{"compound": "antipolar orthorhombic (Pbca) ZrO₂ doped with 12.5 cat.% Sc, charge-compensated by oxygen vacancies on 3.12% of the O sites", "system": "clamped to the polar phase's (001) plane at 0% biaxial strain, in its own lowest orientation, one quasi-random Zr28Sc4O62 cell", "method": "DFT (LDA)", "remark": "not checked against measurements", "shortest pseudocubic lattice parameter [Å]": 5.025, "intermediate-length cell edge in the pseudocubic setting [Å]": 5.051, "longest edge of the pseudocubic cell [Å]": 5.148}
{"compound": "antipolar orthorhombic (Pbca) ZrO2 with Zn on 6.25% of the cation sites and W on 6.25% of the cation sites", "system": "stress-free, one quasi-random Zr28Zn2W2O64 cell", "method": "DFT (r2SCAN)", "remark": "not checked against measurements", "shortest pseudocubic lattice parameter [Å]": 5.024, "intermediate-length cell edge in the pseudocubic setting [Å]": 5.085, "longest edge of the pseudocubic cell [Å]": 5.247}